Simulation summary

[AM05] Cs2KRhCl6 (space group Fm-3m): calculated energy band gap = 1.6 eV
[rVV10] SnBrI (space group Pnma), cell parameters taken from SnClI: calculated energy band gap = 1.9 eV
[MACE-MPA-0 (machine-learned potential)] Nb3Ru5Cu4 (space group Pmmm) (remark: without LO-TO splitting): top zone-centre optical mode = 227 1/cm
[r2SCAN+D3(BJ)-ATM] C4H9Cl2F3O3PSeSb (space group P21/c): me* = 2.32 m_0
[r2SCAN] CoNi (space group R-3m): atomic volume = 11 Å³ per atom
[r2SCAN] IrCo3Ni2 (space group Amm2): E_form = 0.0 eV atom⁻¹
[HSE06] Hf2ZrCo (space group Cmc21), -0.8% strain applied along the [100] axis: density of electronic states g(E) within roughly 0.2 eV on either side of the Fermi level = 0.766 states/eV per atom, ΔE vs. the undeformed cell = 0.586 meV/atom, applied uniaxial stress (σ > 0 for tension) = -1.388 GPa
[MEAM (force field)] FeCoNi6 (space group Cmcm), (010) plane strained biaxially by -0.5%: ΔE vs. the undeformed cell = 0.415 meV/atom, ⟨σ∥⟩ (tension positive) = -1.201 GPa
[HSE06] ZnCoTe2 (space group P-4m2): calculated energy band gap = 1.8 eV
[PET-OMAD-S (machine-learned potential)] Ta2WMoN4 (space group P3m1), pressure: 4 GPa: atomic volume = 10 Å³ per atom
[evGW0@r2SCAN] Cd3Zn2Se3Te2 (space group Cm), -2.25% strain applied along the [100] axis: calculated energy band gap = 1.6 eV
[r2SCAN+D3(BJ)] Hf2ZrNbS8 (space group P3m1), pressure: 8 GPa: calculated energy band gap = 0.0 eV